First-principles data

crystal, symmetry, system, method, remark, m_e* [m_e]
Ga₅Al₃TeSe₇, P3m1, external pressure of 6 GPa, HSE06+D3, doubtful, 0.40
Ga₄AlP₂As₃, Imm2, "(010) biaxial strain, ε = +2.4%", r2SCAN+rVV10, doubtful, 0.09
Cu2HgTiS4, I-42m, +0.75% uniaxial strain along [100], DFT-PBEsol, -, 0.64
PbIn₂SnO₆, R-3, external pressure of 1.5 GPa, DFT (LDA), -, 0.28
Ag2YGaGeO6, C2, at 3 GPa, DFT (r2SCAN), -, 0.47
Li2Ti7Nb6O30, P3, -4.5% uniaxial strain along [1-100], DFT (r2SCAN), doubtful, 3.16
NaNbWO₆, P-42₁m, -, GLLB-SC, doubtful, 2.36
RbMg₄As₃, P4/mmm, keeping the RbMg₄Sb₃ lattice, hybrid DFT (HSE06), -, 0.15
SrCaFeN₂, C2/m, -, DFT-PBEsol, doubtful, 2.92
ScAl3S4F4, P3m1, -, DFT (LDA), -, 0.98
LaBi₂O₄Cl, P4/mmm, -, DFT-PBEsol, -, 0.27
Pb₆STe₅, C2/m, "(010) biaxial strain, ε = +1%", DFT-PBEsol, -, 0.12